According to r²SCAN+rVV10, Sr$_{3}$CaRh (C222$_{1}$, #20) has a real part of the relative permittivity at 633 nm of -5.3 and an optical dielectric constant (imaginary part, 633 nm) of 7.6. According to DFT-r2SCAN, W$_{2}$Rh$_{3}$Ir$_{3}$ (Amm2, #38) has a real part of the relative permittivity at 633 nm of 21 and an optical dielectric constant (imaginary part, 633 nm) of 38. At the DFT-r2SCAN level, Zr$_{9}$Mo$_{4}$Si (P6$_{3}$/mmc, #194) shows a real part of the relative permittivity at 633 nm of -0.27 and an optical dielectric constant (imaginary part, 633 nm) of 30. At the DFT-r2SCAN level, Nb4RuIr3 (Pmmm) shows a real part of the relative permittivity at 633 nm of 16 and an optical dielectric constant (imaginary part, 633 nm) of 28.